DFT results

Task: estimate the optB86b-vdW result for an isolated sheet of rhombohedral InGeTe (R-3m) (1-layer).
Answer: theoretical smallest direct gap 0.211 eV

Q: What does DFT-r2SCAN give for the (11-20) face of rhombohedral InCu<sub>2</sub>IrSc<sub>4</sub> (R-3m) (11.6 Å thick layer)?
A: The surface energy is 1.33 J/m².

Q: What does DFT-HSE06 give for the (11-20) face of rhombohedral NbZr<sub>3</sub>N<sub>4</sub> (R-3m) (6.4 Å thick layer) (remark: doubtful: it includes the strain energy of another functional's geometry)?
A: The surface energy is 2.74 J/m².

Q: What does optPBE-vdW give for orthorhombic Pb<sub>3</sub>S<sub>2</sub>Se (Immm) (remark: doubtful)?
A: The mean electron effective mass is 0.15 electron masses.

Task: estimate the DFT-HSE06 result for the (110) surface of antifluorite Rb2O (Fm-3m) (14.2 Å film).
Answer: theoretical smallest direct gap 1.770 eV

Task: estimate the DFT-PBEsol result for the (10-10) face of hexagonal Mo<sub>3</sub>ZrHf<sub>2</sub>N<sub>6</sub> (P-62m) (8.8 Å thick layer).
Answer: density of states within about 0.2 eV of the Fermi level 0.453 states/eV per atom

Q: What does WC give for the (111) surface of Ra2Sn (Fm-3m) (19.6 Å film)?
A: The theoretical band gap is 0.00 eV.

Task: estimate the DFT-HSE06 result for a neutral F vacancy in Fr3IrF6 (Fm-3m) (30-atom cell) (remark: doubtful: differences from other cells or methods may come from unequal k-meshes, smearings or other settings).
Answer: largest spin moment on one atom 0.728 μB

Q: What does HSEsol give for substitutional fluorine on the oxygen site (site 2 of 6) in monoclinic NbTiLaO<sub>6</sub> (C2) (1-in-24 replacement)?
A: The theoretical widest gap near the Fermi level is 3.307 eV, the theoretical gap between filled and empty levels is 1.709 eV, the net spin moment of the cell is 1 μB and the largest spin moment on one atom is 0.562 μB.

Task: estimate the DFT (LDA) result for the (100) face of monoclinic K<sub>4</sub>RbF<sub>5</sub> (C2/m) (11.0 Å thick layer) (remark: doubtful: it includes the strain energy of another functional's geometry).
Answer: surface energy 0.64 J/m²

Q: What does OFR2 give for substitutional hafnium on the tungsten site (site 2 of 2) in hexagonal Mo<sub>3</sub>W<sub>4</sub>C<sub>7</sub> (P-6m2) (with 25% hafnium)?
A: The density of states within about 0.4 eV of the Fermi level is 0.328 states/eV per atom.

Task: estimate the DFT-PBEsol result for a neutral yttrium vacancy defect in tetragonal Au<sub>2</sub>YSi<sub>2</sub> (I4/mmm) (supercell size: 25 atoms, reference: pure elements).
Answer: formation energy 3.76 eV